Crystal & System & Theory & Remark & Result \\
\hline
clean Si(100) (p(2×2), buckled dimers) & one impact of a neutral 50 eV Ar atom, incident at 75° from the normal, on a line that passes 1.56 Å from Si at the top and 1.55 Å from Si 0.7 Å below the top, slab at 0 K & r2SCAN & not checked against measurements; one trajectory, not a mean; too near zero to tell its sign & lasting energy change (of the relaxed slab and whatever left it, at rest, over the untouched slab and the free projectile) -0.03 eV \\
rearranged form of amorphous SiO2 with F & one impact of a neutral 50 eV Ar atom, incident along the normal, aimed at a point 0.1 Å from the middle of the widest gap between the top atoms, on a line that passes 1.84 Å from F 0.5 Å below the top and 1.56 Å from O 1.2 Å below the top, slab at 0 K & RPBE on r2SCAN geometries & not checked against measurements; a longer run might end differently; one trajectory, not a mean; a learned potential made the glass & lasting energy change (of the relaxed slab holding the Ar and whatever left it, at rest, over the untouched slab and the free projectile) 4.33 eV \\
HfO$_{2}$($\bar{1}$11) (monoclinic, clean surface) & one impact of a neutral 25 eV Ar atom, incident along the normal, on a line that passes 0.80 Å from O 1.2 Å below the top and 1.59 Å from Hf 1.2 Å below the top, slab at 0 K & PBEsol on r2SCAN geometries & not checked against measurements; one trajectory, not a mean & lasting energy change (of the relaxed slab and whatever left it, at rest, over the untouched slab and the free projectile) 0.95 eV \\
clean Si$_{0.5}$Ge$_{0.5}$(100) p(2x2) slab with tilted dimers & one impact of a neutral 25 eV Ar atom, incident along the normal, aimed at a point 0.1 Å from the middle of the widest gap between the top atoms, on a line that passes 0.51 Å from Ge 2.9 Å below the top and 1.52 Å from Ge 4.3 Å below the top, slab at 0 K & r2SCAN & not checked against measurements; one trajectory, not a mean; too near zero to tell its sign & lasting energy change (of the relaxed slab and whatever left it, at rest, over the untouched slab and the free projectile) 0.01 eV \\